formula & space group & case & functional & remark & result \\
\hline
non-crystalline Al$_{2}$O$_{3}$ layer over a non-crystalline InGa$_{3}$Zn$_{2}$O$_{8}$ underlayer & - & O atom (bonded to 2 Al at 1.70 to 1.81 Å with an angle of 156°; 4.7 Å from the defect's centre; 3.7 Å into the amorphous Al2O3 from the interface) at an O vacancy (charge 0; 5.2 Å into the amorphous Al2O3 from the interface) in a stack & PBEsol ΔSCF on HSE06 geometries & atoms' shifts narrowly missed their lab check; one small model of the interface & XPS binding-energy shift of O 1s from the same atom's defect-free value 0.00 eV; initial-state contribution to the O 1s core-level shift relative to the same atom without the defect 0.05 eV; final-state contribution to the O 1s core-level shift relative to the same atom without the defect -0.05 eV \\
SiO$_{2}$/strained-Si$_{0.75}$Ge$_{0.25}$(001) (in-plane lattice constant of Si) & - & O atom (bonded to 2 Si at 1.63 to 1.64 Å with an angle of 146°; 2.6 Å from the defect's centre; 4.5 Å into the amorphous SiO2 from the interface) at an O vacancy (charge 0; 3.0 Å into the amorphous SiO2 from the interface) in a stack & PBEsol ΔSCF on HSE06 geometries & atoms' shifts narrowly missed their lab check; one small model of the interface; the alloy is an ordered stand-in & XPS binding-energy shift of O 1s from the same atom's defect-free value -0.29 eV; initial-state contribution to the O 1s core-level shift relative to the same atom without the defect -0.04 eV; final-state contribution to the O 1s core-level shift relative to the same atom without the defect -0.25 eV \\
interface model of orthorhombic Hf$_{0.5}$Zr$_{0.5}$O$_{2}$(100) on a-SiO$_{2}$ & - & O atom (bonded to 2 Si at 1.62 Å with an angle of 160°; 4.9 Å from the defect's centre; 5.3 Å into the amorphous SiO2 from the interface) at an O vacancy (charge 0; 3.3 Å into the amorphous SiO2 from the interface) in a stack & r²SCAN ΔSCF on HSE06 geometries & atoms' shifts narrowly missed their lab check; one small model of the interface; the alloy is an ordered stand-in; includes this model's interface dipole & core-level O 1s binding-energy shift (relative to the mean line inside the orthorhombic Hf0.5Zr0.5O2 without the defect) 2.07 eV \\
a-InZnO (In:Zn = 1:3) & - & random atom, no defects & HSE06 ΔSCF on r²SCAN geometries & not checked against measurements; a learned potential made the glass & mean shift in O 1s core-electron binding energy (ΔCEBE) across 32 sites, measured from the oxygen average in the defect-free film 0.02 eV; O 1s core-level binding energy shift relative to the O average in the defect-free film (minimum over 32 sites) -0.66 eV; highest O 1s core-level shift among 32 sites, relative to the mean O 1s binding energy of the defect-free film 0.62 eV; dispersion (1 s.d.) of oxygen 1s core-level shifts among 32 sites 0.30 eV; O 1s core-level shift (CLS) from the mean O 1s binding energy of the defect-free film, averaged over the 6 sites with 2 In and 2 Zn nearest neighbours 0.06 eV; O 1s core-level shift (CLS) from the mean O 1s binding energy of the defect-free film, averaged over the 3 sites with 3 In and 1 Zn nearest neighbours 0.08 eV \\
bare Si(100), with buckled dimers (p(2×2)) & - & O atom (bonded to C; 4.2 Å above the adsorbate-free surface's top heavy atom; one of 3 alike) of intact adsorbed Mo(CO)6, coverage 0.85 per nm² & r²SCAN ΔSCF on r²SCAN+rVV10 geometries & not checked against measurements; at best metastable, as a reacted form is lower; less sure, as electrons probably drifted into a level that the hole pulls down & core-level O 1s binding-energy shift (relative to O bonded to C in gaseous hexacarbonylmolybdenum) -1.15 eV; final-state (screening) part of the O 1s shift (relative to O bonded to C in gaseous hexacarbonylmolybdenum) -1.33 eV \\
rutile stannic oxide & - & Si on the Sn site, charge 0, atom: O with 1 Si at 1.88 Å and 2 Sn at 2.11 Å, 1.9 Å from the defect & HSE06 ΔSCF on r²SCAN geometries & such values missed their lab check & O 1s core-level shift relative to the perfect crystal -0.13 eV \\
Si0.5Ge0.5(100)-(2×1), with one H on each dimer atom & - & O atom (in C5H9O2; bonded to H and C; donating an H bond to O) of reacted acetylacetone (enol) (turned into C5H9O2 (with H from the slab, on Si)), coverage 0.82 per nm² & r²SCAN ΔSCF on r²SCAN+rVV10 geometries & not checked against measurements; one random arrangement of the alloy; other products may be lower & core-level O 1s binding-energy shift (relative to O bonded to H and C in gaseous Hacac) -1.31 eV; initial-state part of the O 1s shift (relative to O bonded to H and C in gaseous Hacac) -0.21 eV; final-state (screening) part of the O 1s shift (relative to O bonded to H and C in gaseous Hacac) -1.10 eV \\
amorphous In-Ga-Zn oxide (In:Ga:Zn = 2:1:2) & - & O atom (of a hydroxyl; neighbours Zn at 2.03 Å (which has 5 O), In at 2.10 Å (5 O), Zn at 2.32 Å (6 O); H at 0.990 Å; 0.99 Å from the defect) at an O vacancy holding two H (charge +2; as one H on metal and a hydroxyl; the missing O was bonded to 3 In and 1 Ga; nearest metals Ga at 1.8 Å, In at 2.3 Å, In at 2.5 Å, In at 2.5 Å and Ga at 3.6 Å) & HSE06 ΔSCF on r²SCAN geometries & a learned potential made the glass; without the cell's charged background, about 0.2 eV higher per unit of positive charge & O 1s core-level shift (CLS) from the mean O binding energy in the pristine film 1.46 eV \\
α-quartz silicon dioxide & No. 154 & pair made of P on the Si site and Hf on the Si site, charge +1, atom: O with 1 P at 1.51 Å and 1 Hf at 2.00 Å, 1.5 Å from the defect & HSE06 ΔSCF on r²SCAN geometries & such values missed their lab check & O 1s core-level shift relative to the perfect crystal 1.70 eV \\
a-In–Ga–Zn–O with cation ratio In:Ga:Zn = 1:3:2 & - & O atom (neighbours Ga at 1.84 Å (which has 4 O), Ga at 1.86 Å (4 O), Zn at 1.99 Å (4 O); 2.53 Å from the defect) at an O vacancy holding one H (charge -1; as H on metal; the missing O was bonded to 3 Ga and 1 Zn; nearest metals Ga at 2.0 Å, Ga at 2.2 Å, Ga at 2.4 Å, Zn at 2.4 Å and Ga at 3.0 Å) & r²SCAN ΔSCF & not checked against measurements; a learned potential made the glass; it may ionize in a larger cell; metals trap two of the electrons, and in HSE06 such forms are almost never as stable as charge +1; includes a lasting rearrangement of the glass; without the cell's charged background, about 0.2 eV higher per unit of positive charge & O 1s core-level shift (CLS) from the mean O binding energy in the pristine film 0.42 eV \\
InGaZnO$_{4}$ (amorphous, low density, 5.24 g/cm³) & - & O atom (neighbours Ga at 1.86 Å (which has 4 O), Ga at 1.92 Å (5 O), In at 2.09 Å (4 O); 2.96 Å from the defect) at an O vacancy holding one H (charge +1; as H on metal; the missing O was bonded to 2 In and 2 Zn; nearest metals Zn at 1.7 Å, In at 2.3 Å, Zn at 2.4 Å, In at 2.8 Å and Zn at 4.3 Å) & r²SCAN ΔSCF & not checked against measurements; a learned potential made the glass; includes a lasting rearrangement of the glass; without the cell's charged background, about 0.2 eV higher per unit of positive charge & O 1s core-level shift (CLS) from the mean O binding energy in the pristine film -0.27 eV \\
amorphous In-Zn oxide (In:Zn = 1:5) & - & O atom (neighbours Zn at 1.99 Å (which has 4 O), In at 2.05 Å (5 O), In at 2.12 Å (5 O); 3.88 Å from the defect) at an O vacancy holding two H (charge 0; as two H on metals; the missing O was bonded to 1 In and 3 Zn; nearest metals Zn at 2.0 Å, Zn at 2.1 Å, In at 2.4 Å, Zn at 2.6 Å and Zn at 2.6 Å) & HSE06 ΔSCF on r²SCAN geometries & not checked against measurements; a learned potential made the glass & O 1s core-level shift (CLS) from the mean O binding energy in the pristine film -0.26 eV \\
a-InGaO (In:Ga = 3:1) & - & O atom (of a hydroxyl; neighbours In at 2.13 Å (which has 6 O), In at 2.27 Å (6 O), In at 2.30 Å (6 O); H at 1.003 Å; 1.0 Å from the defect) at interstitial H (charge +1; as a hydroxyl; nearest metals In at 2.5 Å, In at 2.7 Å, In at 2.7 Å, In at 2.9 Å and In at 3.0 Å) & LAK ΔSCF on r²SCAN geometries & a learned potential made the glass; includes a lasting rearrangement of the glass; without the cell's charged background, about 0.2 eV higher per unit of positive charge & O 1s core-level shift (CLS) from the mean O binding energy in the pristine film 1.66 eV \\
amorphous HfO2 on amorphous In3GaZn2O8 & - & O atom (bonded to 1 Ga at 1.90 Å, 1 In at 2.13 Å and 1 Hf at 2.17 Å; 3.6 Å from the defect's centre; 1.9 Å into the amorphous In3GaZn2O8 from the interface) at N on O's site with added H (charge +2; 1.6 Å into the amorphous In3GaZn2O8 from the interface) in a stack & HSE06 ΔSCF & atoms' shifts narrowly missed their lab check; one small model of the interface; includes a wider rearrangement of the stack; a lower structure may be missing & XPS binding-energy shift of O 1s from the same atom's defect-free value 0.05 eV \\
hydroxylated anatase TiO$_{2}$(001) at a terminal OH coverage of 4.7 nm⁻² & - & O atom (in C2F3O2; bonded to C, and to Ti of the surface) of the adsorbed product of the step OH* + CF3COOH → O2CCF3* + H2O, areal coverage of 0.78 per square nanometer & r²SCAN ΔSCF on r²SCAN+rVV10 geometries & not checked against measurements; the real surface's full reconstruction is left out; the product may have lower forms & O 1s BE shift (reference: O attached to C in CF$_{3}$COOH vapor) -1.72 eV; initial-state contribution to the O 1s core-level shift relative to O bonded to C in gas-phase CF$_{3}$COOH 0.52 eV; final-state term of ΔBE(O 1s) vs. gas-phase CF$_{3}$COOH (reference O bonded to C) -2.24 eV \\
a-In–Ga–Zn–O with cation ratio In:Ga:Zn = 5:1:3 & - & O atom (neighbours In at 1.99 Å (which has 5 O), In at 2.04 Å (6 O), In at 2.11 Å (6 O)), non-defective cell, melt-quench realization 4 & HSE06 ΔSCF on r²SCAN geometries & not checked against measurements; a learned potential made the glass & O 1s core-level shift (CLS) from the mean O binding energy in the pristine film -0.24 eV \\